DFT results

formula & system & functional & remark & E$_B$(Hf 4f7/2) (adsorbate-free surface E$_{vac}$ = 0, calibrated to one experimental line) [eV] \\
\hline
hydroxylated monoclinic HfO$_2$ ($\bar{1}$11) facet with 2.3 terminal OH and 2.3 μ-OH groups per nm² & surface Hf atom (bonded to 6 O, and to O of the adsorbate; 1.8 Å below the adsorbate-free surface's top heavy atom; one of 2 alike) beside reacted MeSO3H (split into CH3O3S (on Hf) and H (on O)), coverage 0.76 per nm² & r2SCAN ΔSCF on r2SCAN+rVV10 geometries & its lab check passed, but had no case like this; its calibration, in a metal, may not carry over; other products may be lower; less sure for a transition metal in a compound & 21.46 \\